r2SCAN on HSE06 geometries gives the Cl_O–Mg_Zr complex in monoclinic ZrO2 [P21/c] (charge state -2, total spin 1/2, O site with CN = 3 (avg. O–Zr 2.09 Å), point group ≈ C1) a net spin on all the Cl atoms of 0.01 electrons, a net spin on all the Mg atoms of 0.00 electrons, a net spin on all the O atoms of 0.28 electrons and a net spin on all the Zr atoms of 0.70 electrons.